Simulation summary

r²SCAN+rVV10 predicts that an inhibitor layer of HCOOH (bound by HCOOH + OH* → CHO2* + H2O) on amorphous SiO2 with 4.1×10¹⁴ OH/cm² (1.45 nm² cell, 0.7 molecules per nm²) (remark: one patch of a glass that a learned potential made; the slab has a lower form) has a HOMO level of the slab relative to vacuum of -8.24 eV and a slab CBM vs. vacuum of -2.32 eV.
r²SCAN+rVV10 gives the etch step (*Si)3Si• + PF5(g) → (*Si)3SiF + PF4(g) (the dangling bond taking F from PF5) on Si(111), with one H on each top Si atom (1.15 nm² cell) (remark: its k-points omit Γ, so the gap may be too wide) a slab HOMO energy vs. vacuum before the reaction step of -5.06 eV, a slab LUMO energy vs. vacuum before the reaction step of -3.96 eV and an E_HOMO of the reacted slab (E_vac = 0, any gas product removed) of -5.25 eV.